First-principles data

[SevenNet-l3i5 (machine-learned potential)] Mo6Ti (No. 69), (010) biaxial strain, ε = -0.8%: strain energy per atom = 1.351 meV/atom, average in-plane normal stress (+ tensile, − compressive) = -1.733 GPa
[EAM (force field)] CoFe7 (No. 229), (001) biaxial strain, ε = -2.4%: cell volume per atom = 11 Å^3/atom